DFT results

Crystal; Case; Functional; Remark; Result
P21/c-phase HfO2 doped with vanadium (12.5% of cation sites), charge-balanced by cation vacancies (3.12% of cation sites); 0 GPa, Hf27V4O64 quasirandom supercell, single configuration; r²SCAN+rVV10; -; "effective coordination number (ECN) of V 4.1; average first-shell bond length of V 1.776 Å; effective coordination number (ECN) of Hf 6.5; average first-shell bond length of Hf 2.115 Å; effective coordination number (ECN) of O 2.9; average first-shell bond length of O 2.048 Å"
tetragonal P42/nmc Hf0.5Zr0.5O2 with Ga and V substituting 9.38% and 9.38% of the cations, respectively; 0 GPa, Hf13Zr13Ga3V3O64 quasirandom supercell, single configuration; r²SCAN+rVV10; the tetragonal cell is distorted, and is tetragonal only on average; "effective coordination number (ECN) of V 4.5; average first-shell bond length of V 1.796 Å; effective coordination number (ECN) of O 2.8; average first-shell bond length of O 2.045 Å"